We ran ωB97X-D3(BJ) on gaseous Ni(CO)2(PH3) (name: dicarbonyl(phosphine)nickel) and found that its Ni–C interatomic distance (central atom to ligand) is 1.787 Å, its internuclear separation R(Ni–P) is 2.178 Å, its C–Ni–C angle is 124 deg, its smallest C–Ni–P bond angle is 118 deg and its largest ∠C–Ni–P is 119 deg.
When the product complex (PC) for the silylation Ni(CH2CHCH2)2(g) + Si2H6(g) → Ni(CH2CHCH2)(SiH3)(g) + SiH3CH2CHCH2(g) (multiplicity: singlet) is calculated with ωB97X-D3(BJ), the Ni-C internuclear distance for the bond broken in going from reactants to products is 1.99 Å, the MBO of the Ni–C bond that breaks in the reaction is 1.23, the internuclear distance R(Si-Si) of the bond that undergoes scission is 4.05 Å, the Si–Si Mayer bond order (breaking bond) is 0.00, the nickel–silicon distance for the bond that the reaction forms is 2.25 Å and the Mayer bond order of the Ni–Si bond formed in the reaction is 0.72.
We ran ωB97X-D3(BJ) on gaseous Ni(CO)2(PH3)⁺ (doublet, cation of: dicarbonyl(phosphine)nickel) and found that its Ni–C interatomic distance (central atom to ligand) is 1.941 Å, its internuclear separation R(Ni–P) is 2.305 Å, its C–Ni–C angle is 102 deg, its smallest C–Ni–P bond angle is 105 deg and its largest ∠C–Ni–P is 153 deg.
When gaseous Ni(C5Me5)2 is calculated with PBE0-D3(BJ), the d(Ni-C), centre to ligand is 2.169 Å, the q_IAO of the central Ni is 1.12 e and the net atomic charge of the central nickel atom by Bader partitioning is 0.80 e.
We ran ωB97X-D3(BJ) on the transition state of the gas-phase ligand exchange Ni(CH2CHCH2)Cp + Zn(C2H5)2 → Ni(C2H5)Cp + Zn(CH2CHCH2)(C2H5) (singlet PES) and found that its bond-breaking Ni···C distance is 2.00 Å, its Mayer bond order of the breaking Ni–C bond is 0.96, its bond-breaking Zn···C distance is 2.47 Å, its Mayer bond order of the breaking Zn–C bond is 0.20, its bond-forming Ni···C distance is 1.98 Å and its Mayer bond order of the forming Ni-C bond is 0.76.
When the gas-phase formation of Ni(CH2CHCH2)(HCOO) and CH3CHCH2 from Ni(CH2CHCH2)2 and HCOOH by protonolysis is calculated with ωB97X-D3(BJ), the Ni–C bond distance (reacting bond, first reactant) is 1.97 Å, the first-reactant Mayer bond order for the Ni–C bond that undergoes reaction is 1.75, the Hirshfeld partial charge on the Ni atom of the first reactant is 0.10 e, the second reactant's reacting H–O bond length is 0.97 Å and the second-reactant Mayer bond order for the H–O bond that undergoes reaction is 0.95.
We ran ωB97X-D3(BJ) on an intermediate of the gas-phase ligand exchange Ni(CH2CHCH2)Cp + AlH3 → NiHCp + AlH2(CH2CHCH2) (singlet, with both the old and the new bonds) and found that its Ni-C internuclear distance for the bond broken in going from reactants to products is 2.03 Å, its MBO of the Ni–C bond that breaks in the reaction is 1.12, its Al-H internuclear distance for the bond broken in going from reactants to products is 1.82 Å, its MBO of the Al–H bond that breaks in the reaction is 0.36, its nickel–hydrogen distance for the bond that the reaction forms is 1.50 Å and its Mayer bond order of the Ni–H bond formed in the reaction is 0.63.
When gaseous NiCp2 is calculated with PBE0-D3(BJ), the d(Ni-C), centre to ligand is 2.182 Å, the q_IAO of the central Ni is 1.17 e and the net atomic charge of the central nickel atom by Bader partitioning is 0.85 e.
We ran ωB97X-D3(BJ) on gaseous Ni(CO)2(PMe3)⁻ (doublet, anion of: dicarbonyl(trimethylphosphine)nickel) and found that its Ni–C interatomic distance (central atom to ligand) is 1.761 Å, its internuclear separation R(Ni–P) is 2.120 Å, its C–Ni–C angle is 130 deg and its bond angle ∠(C–Ni–P) is 115 deg.
When the reactant complex of the gas-phase ligand exchange Ni(CH2CHCH2)Cp + Al(CH3)3 → Ni(CH3)Cp + Al(CH2CHCH2)(CH3)2 (multiplicity: singlet) is calculated with ωB97X-D3(BJ), the Ni-C internuclear distance for the bond broken in going from reactants to products is 1.96 Å, the MBO of the Ni–C bond that breaks in the reaction is 2.01, the Al-C internuclear distance for the bond broken in going from reactants to products is 1.97 Å, the MBO of the Al–C bond that breaks in the reaction is 1.06, the nickel–carbon distance for the bond that the reaction forms is 3.63 Å and the Mayer bond order of the Ni–C bond formed in the reaction is 0.00.
When gaseous Ni(CO)2(py) (name: dicarbonyl(pyridine)nickel) is calculated with ωB97X-D3(BJ), the Ni–C interatomic distance (central atom to ligand) is 1.769 Å, the internuclear separation R(Ni–N) is 2.017 Å, the C–Ni–C angle is 120 deg and the bond angle ∠(C–Ni–N) is 120 deg.
When the product complex of the gas-phase ligand exchange Ni(CH2CHCH2)Cp + SiH2Cl2 → NiHCp + SiHCl2CH2CHCH2 (multiplicity: singlet) is calculated with ωB97X-D3(BJ), the Ni-C internuclear distance for the bond broken in going from reactants to products is 1.98 Å, the MBO of the Ni–C bond that breaks in the reaction is 1.26, the Si-H internuclear distance for the bond broken in going from reactants to products is 3.21 Å, the MBO of the Si–H bond that breaks in the reaction is 0.00, the nickel–hydrogen distance for the bond that the reaction forms is 1.44 Å and the Mayer bond order of the Ni–H bond formed in the reaction is 0.90.
We ran ωB97X-D3(BJ) on the transition state of the gas-phase protolysis Ni(CH2CHCH2)Cp + HCOOH → Ni(HCOO)Cp + CH3CHCH2 (singlet PES) (remark: spin-contaminated) and found that its bond-breaking Ni···C distance is 2.01 Å, its Mayer bond order of the breaking Ni–C bond is 0.99, its bond-breaking H···O distance is 1.17 Å, its Mayer bond order of the breaking H–O bond is 0.52, its bond-forming Ni···O distance is 1.97 Å and its Mayer bond order of the forming Ni-O bond is 0.44.
We ran ωB97X-D3(BJ) on the transition structure for formation of NiH(CH2CHCH2) and AlH2(CH2CHCH2) via gas-phase ligand exchange of Ni(CH2CHCH2)2 with AlH3 (step 2 of 2 on the singlet surface) and found that its Ni-C internuclear distance for the bond broken in going from reactants to products is 2.31 Å, its MBO of the Ni–C bond that breaks in the reaction is 0.56, its Al-H internuclear distance for the bond broken in going from reactants to products is 1.78 Å, its MBO of the Al–H bond that breaks in the reaction is 0.44, its nickel–hydrogen distance for the bond that the reaction forms is 1.58 Å and its Mayer bond order of the Ni–H bond formed in the reaction is 0.46.
When gaseous Ni(CO)3(OH2)⁺ (doublet, cation of: aquatricarbonylnickel) is calculated with ωB97X-D3(BJ), the Ni–C interatomic distance (central atom to ligand) is 1.963 Å, the Ni–O interatomic distance (central atom to ligand) is 2.077 Å, the narrowest C–Ni–C angle is 100 deg, the widest angle at nickel between two Ni–C bonds is 126 deg, the smallest C–Ni–O bond angle is 99 deg and the largest ∠C–Ni–O is 137 deg.
We ran ωB97X-D3(BJ) on the gas-phase protolysis Ni(CH2CHCH2)Cp + CH3OH → Ni(CH3O)Cp + CH3CHCH2 and found that its Ni–C bond distance (reacting bond, first reactant) is 1.94 Å, its first-reactant Mayer bond order for the Ni–C bond that undergoes reaction is 1.96, its Hirshfeld partial charge on the Ni atom of the first reactant is 0.10 e, its second reactant's reacting H–O bond length is 0.96 Å and its second-reactant Mayer bond order for the H–O bond that undergoes reaction is 0.98.